* CH3 on the Si-terminated (111) surface of CoSi2: detailed balance with unit sticking on rev-vdW-DF2 (remark: this method missed its lab check on binding energies) log₁₀ of the desorption rate coefficient in s⁻¹ at 200 °C -7.4, log₁₀ of the desorption rate coefficient in s⁻¹ at 300 °C -3.3, log₁₀ of the desorption rate coefficient in s⁻¹ at 400 °C -0.4
* gaseous [La(OEt)3]2: PBE0-D3(BJ) shortest La-O bond length (center to ligand) 2.153 Å, d_max(La-O), center to ligand 2.426 Å, q_IAO of the central La 1.26 e, net atomic charge of the central lanthanum atom by Bader partitioning 2.20 e, distance between the two central atoms 3.836 Å
* clean Ru(0001), reaction HfCp(NMe2)3 → C11H22HfN3* + H* (by C-H scission; HfCp(NMe2)3 = (cyclopentadienyl)tris(dimethylamido)hafnium) at a full inhibitor layer of acetic acid (bound by AcOH → C2H3O2* + ½ H2; 7.6 per nm²), 1.57 nm² slab cell, gas phase at 10 Pa: transition-state theory on optB88-vdW//r²SCAN+rVV10 (remark: not checked against measurements; from a constrained structure, not a true saddle; the final products' energy is unknown; the inhibitors move aside, over an unknown barrier; with estimated vibrations) log10 of the net rate per site in s⁻¹ at 150 °C, ignoring competing reactions -53.2, log10 of the net rate per site in s⁻¹ at 250 °C, ignoring competing reactions -44.3, log10 of the net rate per site in s⁻¹ at 350 °C, ignoring competing reactions -38.3
* gas-phase dissociative ionization e⁻ + WOCl4(PMe3) → WOCl3(PMe3) + Cl⁺ + 2 e⁻: PBE0-D3(BJ)//ωB97X-D3(BJ) (remark: not checked against measurements) 0 K thermochemical threshold energy 15.19 eV